crystal & symmetry & method & remark & formation energy [eV/atom] \\
\hline
Al3CoCu2 & C2/m, monoclinic & DFT (LDA) & doubtful: it includes the strain energy of another functional's geometry & -0.38 \\
Al3PBiSb & P3m1 & N12 & - & 0.02 \\
Cd5S4Se2Zn & Cm, monoclinic & PET-OMat-S (machine-learned potential) & - & -0.65 \\
Zr3C2 & R3m & DFT-r2SCAN & - & -0.87 \\
N4RuTiW2 & Amm2, orthorhombic & DFT-PBEsol & - & -0.62 \\
BeCaP2Sr & Cmc21, orthorhombic & DFT-PBEsol & - & -0.97 \\
AgCu2Sn2 & P-3m1, trigonal & SOGGA & - & 0.00 \\
MgSi & P21/m, monoclinic & DFT-r2SCAN & - & -0.02 \\